Computed values

antipolar orthorhombic (Pbca) HfO2 with Se on 1.56% of the anion sites, supercell of Hf32O63Se, σ_ij = 0 for all components
functional: LDA
remark: not checked against measurements
energy relative to the polar Pca21 phase: -20.3 meV per formula unit

antipolar orthorhombic (Pbca) Hf0.75Zr0.25O2 with Gd on 6.25% of the cation sites and compensating vacancies on 1.56% of the O sites, stress-free, one quasi-random Hf23Zr7Gd2O63 cell
functional: GGA-PBEsol
remark: not checked against measurements
energy relative to the polar Pca21 phase: -10.2 meV per formula unit

m-ZrO2 (P21/c) with 3.12% N and 3.12% H on the anion sublattice, supercell of Zr32O60N2H2, σ_ij = 0 for all components
functional: r2SCAN+rVV10
remark: not checked against measurements
energy relative to the polar Pca21 phase: -45.6 meV per formula unit

(La, W)-codoped t-ZrO2 (P42/nmc) with dopants on 12.5% and 6.25% of cation sites, respectively, fully relaxed, single Zr26La4W2O64 SQS
functional: LDA
remark: the same calculation in r2SCAN+rVV10 missed its lab check; the tetragonal cell is distorted, and is tetragonal only on average
energy relative to the polar Pca21 phase: -45.9 meV per formula unit

monoclinic (P21/c) ZrO2 with Sr on 3.12% of the cation sites and Mo on 3.12% of the cation sites, stress-free, one quasi-random Zr30SrMoO64 cell
functional: r2SCAN+rVV10
remark: not checked against measurements
energy relative to the polar Pca21 phase: -24.9 meV per formula unit

monoclinic (P21/c) HfO2 with Si on 6.25% of the cation sites and Ce on 6.25% of the cation sites, stress-free, one quasi-random Hf28Si2Ce2O64 cell
functional: GGA-PBEsol
remark: not checked against measurements
energy relative to the polar Pca21 phase: -49.6 meV per formula unit

monoclinic ZrO2, space group P21/c, with La on 6.25% and W on 3.12% of cation sites, fully relaxed, single Zr29La2WO64 SQS
functional: HSE06 on r2SCAN+rVV10 geometries
remark: not checked against measurements
energy relative to the polar Pca21 phase: -39.0 meV per formula unit

t-ZrO2:Ho (P42/nmc) with 18.8% Ho on the cation sublattice and 4.69% charge-compensating V_O on the O sublattice, fully relaxed, single Zr26Ho6O61 SQS
functional: r2SCAN+rVV10
remark: this method missed its lab check; the polar phase is strongly distorted; a more distorted form of the stress-free polar phase is lower; nearer to cubic than to tetragonal
energy relative to the polar Pca21 phase: -73.7 meV per formula unit

tetragonal P42/nmc ZrO2 with Al substituting 3.12% of the cation sites and H substituting 1.56% of the anion sites, fully relaxed, single Zr31AlO63H SQS
functional: GGA-PBEsol
remark: the same calculation in r2SCAN+rVV10 missed its lab check
energy relative to the polar Pca21 phase: 15.2 meV per formula unit

antipolar orthorhombic (Pbca) HfO2 with Ca on 6.25% of the cation sites and Ta on 12.5% of the cation sites, stress-free, one quasi-random Hf26Ta4Ca2O64 cell
functional: r²SCAN
remark: not checked against measurements
energy relative to the polar Pca21 phase: -11.9 meV per formula unit